Simulation summary

At the r²SCAN+D3(BJ) level, VSn4S6Se4 (space group No. 156) shows a heat of formation of -0.58 eV/atom.
At the BEEF-vdW level, La8P2Te4SeS (space group C2/m) shows a heat of formation of -1.76 eV/atom.
According to r²SCAN-L, Ca3LaS4 (space group Cmmm) (remark: doubtful: it includes the strain energy of another functional's geometry) has a heat of formation of -2.34 eV/atom.
At the optPBE-vdW level, Mn2Fe5Pd (space group Imm2) (remark: not the ground state; doubtful: it includes the strain energy of another functional's geometry) shows a heat of formation of 0.12 eV/atom.
At the rVV10 level, PdSe2 (space group No. 194) shows a heat of formation of -0.01 eV/atom.
At the DFT-LDA level, BaAg2GeSSe3 (space group Cm) (remark: doubtful: it includes the strain energy of another functional's geometry) shows a heat of formation of -0.69 eV/atom.
At the HSE06 hybrid DFT level, WTaSi4C6 (space group No. 156) (remark: doubtful: it includes the strain energy of another functional's geometry) shows a heat of formation of 0.07 eV/atom.
According to DFT-LDA, In2S2Se (space group No. 109) (remark: doubtful: it includes the strain energy of another functional's geometry) has a heat of formation of -0.56 eV/atom.
At the DFT (PBEsol) level, Ca2MgNi4Sn3 (space group No. 115) shows a heat of formation of -0.39 eV/atom.
According to MACE-MPA-0 (machine-learned potential), ScInGa2Se6 (space group No. 44) has a heat of formation of -0.72 eV/atom.
According to RPA@r²SCAN, Au2SnSb (space group No. 187) has a heat of formation of -0.04 eV/atom.
According to DFT-LDA, Ga7As4Sb3 (space group No. 146) has a heat of formation of -0.23 eV/atom.